First-principles data

intermetallic La2Ag4InGa3 [P-4m2], Si_In, on 1 of 4 sublattice sites | PET-MAD-S 1.6 (machine-learned potential) | energy of substitution: 0.08 eV
TaCr2 [Fd-3m], Zr substituting for Cr, 1 in 16 | r2SCAN+rVV10 | energy of substitution: 1.44 eV
anatase (TiO2), As_O, on 1 of 20 sublattice sites | HSE06 | energy of substitution: 7.71 eV
hexagonal WO3 [P63/mcm], N_O (next to 1 W), on 1 of 18 sublattice sites | HSE06 (remark: doubtful: it includes the strain energy of another functional's geometry) | energy of substitution: 4.98 eV
AgGaTe2 [I-42d], Lu substituting for Ag, 1 in 8 | r2SCAN+SOC (remark: doubtful) | energy of substitution: -0.37 eV
MgCrGaS4 (magnesium chromium gallium sulfide) [Imma], As_S (next to 1 Cr, 2 Ga and 1 Mg), on 1 of 16 sublattice sites | PBEsol | energy of substitution: 2.25 eV
Chevrel-phase Mo3S4, C_S (4-fold site), on 1 of 16 sublattice sites | PBEsol | energy of substitution: 3.27 eV
IrPd5 [P-6m2], Zn substituting for Pd (site 2 of 3), 1 in 45 | PET-OMAD-S (machine-learned potential) | energy of substitution: -1.34 eV
intermetallic ScRhPtSn [I-4m2], Ag_Rh, on 1 of 8 sublattice sites | HSE06 | energy of substitution: 1.87 eV
Cd2SnO4 [Pbam], As substituting for Cd, 1 in 8 | r2SCAN (remark: doubtful) | energy of substitution: 2.12 eV
intermetallic Sr2CaIr [Pnma], Fe_Ir, on 1 of 8 sublattice sites | r2SCAN+rVV10 | energy of substitution: 2.35 eV
Ti2GaN MAX phase, Nb_Ti, on 1 of 16 sublattice sites | SG4 (remark: doubtful: it includes the strain energy of another functional's geometry) | energy of substitution: 0.90 eV
intermetallic BaPt2Ga2 [I4/mmm], La_Ba, on 1 of 5 sublattice sites | vdW-DF (remark: doubtful: it includes the strain energy of another functional's geometry) | energy of substitution: -0.18 eV
Zr2Pd9Ge (zirconium palladium germanide) [P4/mmm], Ti_Zr, on 1 of 4 sublattice sites | r2SCAN | energy of substitution: 0.78 eV
rhombohedral Ni3C, Zn_Ni, on 1 of 24 sublattice sites | HSE06 | energy of substitution: 0.23 eV
Ti2Mo3Si4 (titanium molybdenum silicide) [P21/c], In_Si (next to 4 Mo, 1 Si and 4 Ti), on 1 of 16 sublattice sites | PBEsol | energy of substitution: 2.22 eV